Simulation summary

monoclinic Zn2GaAl2InO8 [C2/m] was studied in MS2 (remark: doubtful: it includes the strain energy of another functional's geometry), where its ΔE_mix vs. R-3m Zn2GaAl3O8 and R-3m Zn2GaIn3O8 equals 30.55 meV/atom.